{"formula": "N2H4* dissociation to NH2NH* + H* at the (100) surface of rhodium", "xc": "r²SCAN+rVV10//rev-vdW-DF2", "remark": "not checked against measurements", "ΔE_rxn (species adsorbed separately) [eV]": -0.50}
{"formula": "non-crystalline SiBCN with 8 atom % H (represented by Si28B24N54C8H10)", "case": "reaction Si-N + CH3OH → Si-OCH3 + H-N of one molecule with one Si-N bond, attack on Si bonded to 4 N, cleaving one typical 1.75 Å bond to N that links 3 Si, at 99° and 125° to that bond", "xc": "r²SCAN on r²SCAN+rVV10 geometries", "remark": "the same calculation in r2SCAN+rVV10 missed its lab check on reaction energies; the glass is a bond-switching model; other bonds change too; this glass's gap and easiest reactions may be those of defects; the attacked bond doesn't fully break", "energy change on reaction, starting from the free gas and the gas-free glass (negative when favoured) [eV]": 3.17}
{"formula": "Cl abstraction from adsorbed SiClOC(CH3)(CHC(CH3)(O)), giving SiOC(CH3)(CHC(CH3)(O))* + Cl*, on Co/Si-terminated CoSi2(110)", "xc": "RPBE//rev-vdW-DF2", "remark": "not checked against measurements", "ΔE_rxn (species adsorbed separately) [eV]": 0.28}
{"formula": "reaction Al(CH3)3* → Al(CH3)2* + CH3* on Al-terminated RuAl(100) precovered with 1.9 dmbd per nm²", "case": "1.61 nm² cell, dmbd: 2,3-dimethylbutadiene", "xc": "rev-vdW-DF2", "remark": "this method puts whole depositions too far uphill; the program warned about an electronic state", "ΔE_rxn (species adsorbed separately) [eV]": -0.12}
{"formula": "pristine InP(110) surface", "case": "etch step (*P)2(*PF)InF → the surface without it + InF(g) (InF leaving; once the site has reacted with 1 F2), periodic surface cell, 1.47 nm² in area", "xc": "r²SCAN+rVV10", "remark": "not checked against measurements", "energy change of reaction through to fully separated products [eV]": 2.78}
{"formula": "nitrogen transfer to the surface (HCN* → CH* + N*) on Si-terminated TaSi2(10-12) with an initial Si adatom density of 7.9 nm⁻²", "case": "slab area 1.53 × 10⁻¹⁴ cm² per cell", "xc": "RPBE//rev-vdW-DF2", "remark": "not checked against measurements; the surface itself rearranges", "ΔE_rxn (species adsorbed separately) [eV]": -0.81}
{"formula": "(111)-oriented bixbyite Sc2O3 with a clean surface", "case": "ligand transfer O* + SO2Cl2 → O-SO2Cl* + Cl*, which hands Cl to a top Sc atom (originally bonded to 5 O), periodic surface cell, 1.67 nm² in area", "xc": "HSE06-D3(BJ)//r²SCAN+rVV10", "remark": "not checked against measurements; the ligand ends on another atom", "E(product) − E(separated reactants) [eV]": -3.53, "reaction energy from the separated reactants to the product, at the best site found [eV]": -3.82}
{"formula": "surface reaction CH2C(O)CHCHCHC* + O* ⟶ CH2C(O)CCHCHC* + OH* on the Pt(111) slab", "xc": "optB88-vdW//rev-vdW-DF2", "remark": "not checked against measurements", "ΔE_rxn (species adsorbed separately) [eV]": 0.18}
{"formula": "reaction Al(N(CH3)2)* + H* → Al* + HN(CH3)2* on Al-terminated Ni2Al3(10-11)", "xc": "optB88-vdW//rev-vdW-DF2", "remark": "this method puts whole depositions too far uphill", "ΔE_rxn (species adsorbed separately) [eV]": 0.21}
{"formula": "F-terminated wurtzite ZnO(10-10) with 11.9 F/nm²", "case": "ligand transfer F* + MoO2Cl2 → Cl* + MoO2FCl, which hands Cl to a top Zn atom (originally bonded to 4 F and 1 O), periodic surface cell, 1.34 nm² in area", "xc": "RPBE//r²SCAN+rVV10", "remark": "not checked against measurements; other bonds change too; the surface is metastable, as it has a lower form", "ΔE_reaction, most strongly bound state found to noninteracting products [eV]": -0.51}
{"formula": "H2* → 2 H* on ethylbenzene-precovered Mo(321) (1.8 PhEt nm⁻²)", "case": "1.67 nm² cell, PhEt: ethylbenzene", "xc": "rev-vdW-DF2", "remark": "not checked against measurements; it may split as it lands", "ΔE_rxn (species adsorbed separately) [eV]": -1.17}
{"formula": "NH3(ads) → NH2(ads) + H(ads) on Ti5Si3(0001) with mixed Si/Ti termination", "xc": "RPBE//rev-vdW-DF2", "remark": "not checked against measurements; the program warned about an electronic state", "ΔE_rxn (species adsorbed separately) [eV]": -1.30}